{"compound": "Hf3ZrO8", "space_group": "No. 121", "method": "DFT-PBE", "a-axis lattice constant [Å]": 5.103, "c [Å]": 10.54, "theoretical density [g/cc]": 9.133, "average nearest-neighbour interatomic distance [Å]": 2.071}
{"compound": "HfZrN2", "space_group": "P4/nmm", "method": "PET-MAD-S 1.6 (machine-learned potential)", "cell volume per atom [Å3/atom]": 11.9}